Simulation summary

- zinc oxide (ZnO), Au<sub>Zn</sub>, charge state -1, off-center Au, free-carrier scattering neglected, defect concentration 1×10²⁰ cm⁻³: HSE06 (partly with r2SCAN force constants) + T-matrix and Boltzmann transport (remark: the same calculation in r2SCAN missed its lab check on dopants that give free carriers) mean inverse phonon lifetime at 1.5 THz from the defect mass difference alone 8.1 ns⁻¹, mean inverse phonon lifetime at 2 THz from the defect mass difference alone 68 ns⁻¹, mean inverse phonon lifetime at 3 THz from the defect mass difference alone 34 ns⁻¹, mean inverse phonon lifetime at 4 THz from the defect mass difference alone 29 ns⁻¹
- gaseous BCl2(NMe2)⁺, doublet, cation of: dichloro(dimethylamino)borane: ωB97X-D3(BJ) B Hirshfeld charge 0.24 e, q<sub>Hirshfeld</sub> per Cl atom 0.07 e, Hirshfeld group charge q(NMe₂) 0.62 e, unpaired spin population on boron from Hirshfeld analysis 0.04, Hirshfeld spin on each Cl 0.03, Hirshfeld spin population on the dimethylamido ligand 0.90
- amorphous SiO<sub>2</sub> surface bearing 4.1 OH groups per nm², reaction O-H* + HfCl4 → O-HfCl3* + HCl at a full inhibitor layer of trimethoxy(propyl)silane (bound by Si(nPr)(OMe)3 + H* → SiC5H13O2* + CH4O; 2.8 per nm²), simulation cell cross-section 1.45 nm²: ωB97M-V//r2SCAN+rVV10 (remark: not checked against measurements; an unconfirmed saddle; one patch of a glass that a learned potential made; the slab has a lower form) energy of the transition state with respect to the separated reactants -0.20 eV, E<sub>a</sub> from the adsorbed state 0.85 eV, shift of the transition-state energy by the inhibitor, inhibited less uninhibited surface, each at its best site 0.52 eV
- the gas-phase reaction Ta(NtBu)(NH2)3 → Ta(NtBu)(NH2)2 + NH2: CCSD(T)//PBE0-D3(BJ) (remark: not checked against measurements) BDE_298 423.9 kJ mol⁻¹
- 2H-MoSe<sub>2</sub>, P<sub>Mo</sub>: HSE06 hybrid DFT shortest P–Se bond length, q = +1 2.36 Å, displacement of P from the lattice site in charge state +1 0.81 Å, shortest P–Se bond length, q = 0 2.35 Å, displacement of P from the lattice site in charge state 0 0.80 Å, shortest P–Se bond length, q = -1 2.36 Å, displacement of P from the lattice site in charge state -1 0.78 Å
- monoclinic ZrO<sub>2</sub>(-111) hydroxylated to 4.5 bridged OH groups/nm², surface O atom (bonded to H and 2 Zr, and to Hf of the adsorbate; 0.2 Å below the adsorbate-free surface's top heavy atom) beside the adsorbed product of the step O-HfCl3* + H2O → O-HfCl2(OH)* + HCl (earlier: HfCl4 binds at O-H and loses Cl as HCl), adsorbed at a surface density of 0.75 × 10¹⁴ per cm²: r2SCAN on r2SCAN+rVV10 geometries (remark: the product may have lower forms) ground-state QTAIM charge of O -1.32 e, Bader charge of O with the core hole (hole charge included) -0.86 e
- H-covered Si(111) surface, apart from the reacting sites, reaction Ge2H6(g) → Ge2H5* + H* (dissociative adsorption) at two neighbouring top atoms (bare Si and bare Si), periodic surface cell, 1.15 nm²: r2SCAN+rVV10 TS distance between the Ge and Si atoms that become bonded 3.57 Å, TS distance between the H and Si atoms that become bonded 1.70 Å, TS bond length of the Ge–H bond that is cleaved 1.72 Å, lower bound on the imaginary mode frequency at the first-order saddle point 42 cm⁻¹
- GaN(0001) surface with spectator H adatoms away from the reaction site, reaction CH3* + H* → CH4(g) (recombinative desorption) at two neighbouring top atoms (Sc-CH3 and Ga-H), θ(H) = 3/4, in-plane cell area 1.05 nm²: RPBE//r2SCAN+rVV10 (remark: r2SCAN+rVV10 missed its lab check on barriers) activation energy 1.16 eV
- amorphous HfO<sub>2</sub> surface bearing 6.7 OH groups per nm², reaction O-H* + Hf(MeCp)2Me(OMe) → O-Hf(MeCp)2(OMe)* + CH4 (Hf(MeCp)2Me(OMe) = methoxo(methyl)bis(methylcyclopentadienyl)hafnium) at a full inhibitor layer of butanethiol (bound by BuSH + OH* → C4H9S* + H2O; 3.3 per nm²), less one molecule per cell,, at a gas pressure of 10 Pa, in a 1.19 nm² simulation cell: transition-state theory on HSE06-D3(BJ)//r2SCAN+rVV10 (remark: not checked against measurements; one patch of a glass that a learned potential made; with estimated vibrations) log10 of the rate constant from the adsorbed state in s⁻¹ at 250 °C 4.6
- two H at a single O vacancy site in amorphous In Ga Zn oxide with In, Ga and Zn in the atomic ratio 4:1:1, averaged across sites: DD-PBE0 (remark: a learned potential made the glass; not checked against measurements) vacancy-filling energy per H relative to H<sub>2</sub> gas, with charge +2 empty and 0 filled and the Fermi energy at the conduction-band minimum (negative if favorable) 0.30 eV
- non-crystalline In–Ga–Zn oxide with [In]:[Ga]:[Zn] = 3:1:2, O atom (neighbours In at 2.05 Å (which has 4 O), In at 2.13 Å (6 O), In at 2.16 Å (5 O); 2.76 Å from the defect) at an O vacancy (charge +1; the missing O was bonded to 2 In and 1 Ga; nearest metals In at 1.9 Å, In at 2.1 Å, Ga at 2.3 Å, In at 3.3 Å and In at 3.7 Å): HSE06 on r2SCAN geometries (remark: not checked against measurements; a learned potential made the glass; it may ionize in a larger cell; this form is never the stable one in HSE06) isotropic ¹⁷O hyperfine constant a<sub>iso</sub> -48.0 MHz, ¹⁷O hyperfine coupling A<sub>xx</sub> (smallest-magnitude principal value) -36.9 MHz, principal ¹⁷O hyperfine coupling constant of intermediate magnitude -37.4 MHz, principal ¹⁷O HFCC (largest in magnitude) -69.5 MHz
- bulk InF<sub>3</sub> crystal in R-3c, etch reaction InF3(s) + 3 Hhfac(g) → In(hfac)3(g) + 3 HF(g): r2SCAN+rVV10 overall energy of reaction per atom etched 1.62 eV
- MFM capacitor at 0 V (ferroelectric: tetragonal P4mm PbTiO<sub>3</sub> (001), both electrodes: Pt (001)), monodomain ferroelectric of 17 cation planes with TiO<sub>2</sub> terminations, biaxially strained by -1%, fcc platinum epitaxially strained to it, atomically sharp interfaces: TASK on r2SCAN+rVV10 geometries (remark: the same calculation in HSE06 missed its lab check) E<sub>C</sub> − E<sub>F</sub> at the interface that the polarisation points away from 1.27 eV, electron SBH at the interface on the head side of the polarization vector 1.17 eV, p-type Schottky barrier with polarisation pointing away from the interface 1.30 eV, p-type Schottky barrier with polarisation pointing towards the interface 1.40 eV
- B-Ta<sub>2</sub>O<sub>5</sub>, Cu<sub>Ta</sub>: r2SCAN with HSE06 band edges (remark: less sure for a partly filled d or f shell; the host's gap is unsure; this method missed its lab check) (3+/+) thermodynamic transition level above the valence band edge 0.70 eV, (3+/+) thermodynamic transition level below the conduction band edge 4.04 eV, (+/2−) thermodynamic transition level above the valence band edge 1.43 eV, (+/2−) thermodynamic transition level below the conduction band edge 3.31 eV, (2−/3−) thermodynamic transition level above the valence band edge 2.30 eV, (2−/3−) thermodynamic transition level below the conduction band edge 2.44 eV
- YAu intermetallic in Cmcm, crystal structure from r2SCAN, cell edges a, c, b in order of increasing length: HSE06 + Boltzmann transport with a constant mean free path (remark: the same calculation in r2SCAN missed its lab check; the mean Hall coefficient's sign depends on the scattering that is assumed) ordinary low-field Hall coefficient R<sub>H</sub> for B ∥ a at 295 K (negative for electrons) -0.297 ×10⁻¹⁰ m³/C, 295 K ordinary Hall coeff. (low field, B along b, − for electrons, + for holes) 0.315 ×10⁻¹⁰ m³/C, ordinary weak-field Hall coefficient at 295 K with the field along the c axis (negative for electron-like carriers) 1.98 ×10⁻¹⁰ m³/C, low-field ordinary Hall constant at 295 K, averaged over field directions (positive if hole-like) 0.664 ×10⁻¹⁰ m³/C
- Ni in Fm-3m, solute element Au at the (111)-oriented free surface, Au adatom bound to the {100}-microfaceted (A) step of unreconstructed (557), terrace width 12.0 Å, Au spacing 7.3 Å along the step: r2SCAN+rVV10 on rescaled PBEsol geometries local magnetic moment on Au 0.0 μ_B
- bare α-Al2O3(1-102), recoil ejection of O from the surface, outermost surface O, 3-fold coordinated to Al, kicked straight out along the normal, lateral cell area 1.22 nm², 0 K: r2SCAN molecular dynamics (remark: not checked against measurements) threshold recoil energy E<sub>th</sub> 11.5 eV, recoil threshold energy normalised by the frozen-atom removal energy 1.20
- wurtzite Al0.67Sc0.33N with Y on 16.7% of the cation sites, stress-free, one quasi-random Al24Sc16Y8N48 cell: r2SCAN+rVV10 average AIM (Bader) charge of Al 2.48 e, average AIM (Bader) charge of Sc 1.88 e, average AIM (Bader) charge of Y 1.97 e, average AIM (Bader) charge of N -2.20 e
- Cu in Fm-3m, Ti-P pair (Ti on Cu's site and P on Cu's site), 108-site supercell, 4.45 Å apart, on lattice sites 4.37 Å apart, sharing 2 host neighbours: r2SCAN meta-GGA V<sub>rel</sub>(pair) − ΣV_rel(isolated defects) 0.1 Å^3, largest shift in position of any host atom 0.05 Å, partial charge on titanium from Bader analysis 1.39 e, d<sub>min</sub>(Ti-Cu) 2.55 Å, off-center displacement of Ti 0.03 Å, partial charge on phosphorus from Bader analysis -0.57 e
- single Re atom on free-standing graphene with a three-atom vacancy: RPBE on r2SCAN+rVV10 geometries (remark: the same calculation in r2SCAN+rVV10 missed its lab check) most favourable site energy, adatom on the perfect sheet taken as zero -8.62 eV, energy at the top of the pass-through path measured from the adatom state on the pristine monolayer -8.23 eV
- Y substituting for Zr paired with an O vacancy at the 180° domain wall on (010) in polar orthorhombic (Pca2₁) ZrO<sub>2</sub>, X<sub>2</sub>^- mode keeps its sign across the DW, polar layers unshifted, q = +1, pair at (0, 0, 0) and (0.25, -0.25, 0.25) in the nonpolar reference cell, O_3c site, 1 pair/54 Å² of DW: PBEsol on r2SCAN+rVV10 geometries (remark: not checked against measurements; the defect's form is only metastable; the wall slides freely from some places; uncorrected for its images' field, which can attract the wall) domain-wall binding energy of the defect (positive = bound) 0.393 eV
- reaction Ru(acac)* → Ru(CH3C(O)CHC(CH2)O)* + H* on Ru(0001), acac: acetylacetonate: harmonic transition-state theory on rev-vdW-DF2 (remark: this method missed its lab check on barriers) log10(k<sub>f</sub>/s⁻¹) at 200 °C 10.7, log10(k<sub>f</sub>/s⁻¹) at 300 °C 10.9, log10(k<sub>f</sub>/s⁻¹) at 400 °C 11.0, log10 k<sub>b</sub> (s⁻¹ per site, unit coverages) at 300 °C 4.6
- gas-phase dissociative electron attachment e⁻ + SnMe2(tBu) → SnMe(tBu) + CH3⁻: r2SCAN-D4//ωB97X-D3(BJ) (remark: not checked against measurements) thermodynamic threshold energy at 0 K 1.83 eV
- melt-quenched amorphous InGaZnO<sub>4</sub> (quench rate 3 K/ps), Ga atom (neighbours O at 1.79, 1.88 and 1.89 Å; nearest metal Zn at 2.99 Å; 1.79 Å from the defect) with the most spin in its sphere at an O vacancy (charge +1; the missing O was bonded to 2 Ga and 2 Zn; nearest metals Ga at 1.8 Å, Zn at 2.0 Å, Zn at 2.3 Å, Ga at 2.4 Å and Ga at 3.6 Å): r2SCAN meta-GGA (remark: a learned potential made the glass; this form is never the stable one in HSE06) s-orbital spin population in the atom's PAW sphere 0.069 electrons, p component of the local spin magnetization in the PAW sphere 0.089 electrons, atomic d spin population ρ<sub>d</sub> within the PAW radius 0.013 electrons
- gaseous Co(MeCp)(CO), name: carbonyl(methylcyclopentadienyl)cobalt: binary-encounter-Bethe (BEB) theory on Hartree-Fock orbitals with an ωB97M-V threshold (remark: not checked against measurements; Hartree-Fock's electronic state may differ from DFT's) peak value of the total electron ionisation cross-section Q<sub>ion</sub> 17.8 Å², incident electron energy at maximum ionization cross section 84 eV
- H-saturated Si<sub>0.5</sub>Ge<sub>0.5</sub>(100)-(2×1) with one H per dimerized surface atom, band of the bend of SiH bonded to three Ge (2 modes per cell) at the reacting site before the step Si-H* + HfCl4 → Si-HfCl3* + HCl, supercell cross-section 1.2 nm²: DFT (PBEsol) (remark: not checked against measurements; one random arrangement of the alloy; rough, from few k-points) infrared intensity per cell, sum of the two in-plane polarizations 680 km/mol
- the fcc Ir(111) / C40 VSi2(0001) junction, listed from the bottom up, matched at 3:1 surface cells, strained by up to 2%, close-packed rows parallel: PBEsol with spin–orbit coupling + Landauer transport (remark: the same calculation in r2SCAN missed its lab check on sharp joins of pure metals; an idealized interface) specific resistance 2.18 fΩ m², average probability that an electron coming from the lower Ir is reflected 85.7 %, mean interface reflection probability for electrons from the upper VSi<sub>2</sub> 32.4 %, Landauer conductance divided by cross-sectional area 0.2705 ×10¹⁵ S/m²
- rutile TiO<sub>2</sub>, H<sub>O</sub>: DD-RSH-CAM shortest H–Ti bond length, q = +1 2.08 Å, displacement of H from the lattice site in charge state +1 0.01 Å, shortest H–Ti bond length, q = 0 2.01 Å, displacement of H from the lattice site in charge state 0 0.08 Å
- gaseous [Pb(OH)2]2: PBE0-D3(BJ) molecular dipole 3.32 D, highest occupied molecular orbital eigenvalue, ε<sub>HOMO</sub> -7.24 eV, theoretical HOMO–LUMO gap 5.85 eV, zero-point energy (ZPE) 140.8 kJ mol⁻¹, standard-state entropy at 298 K 437 J/(mol K), harmonic wavenumber of the strongest infrared band 456 cm⁻¹
- gas-phase dissociative electron attachment e⁻ + SiMe3(nBu) → SiMe2(nBu) + CH3⁻: r2SCAN-D4//ωB97X-D3(BJ) (remark: not checked against measurements) thermodynamic threshold energy at 0 K 3.76 eV
- gas-phase dissociative ionization e⁻ + GeHMeCl → GeHCl + CH3⁺ + 2 e⁻: r2SCAN-D4//ωB97X-D3(BJ) (remark: not checked against measurements) thermodynamic threshold energy at 0 K 11.92 eV
- chain-C6 adsorbed on Si-terminated TaSi2(10-12), chain-C6: a chain of bare carbon atoms: optB88-vdW//rev-vdW-DF2 (remark: the same calculation in rev-vdW-DF2 missed its lab check) reaction energy of formation from gaseous CH<sub>4</sub> and gaseous H<sub>2</sub> 8.77 eV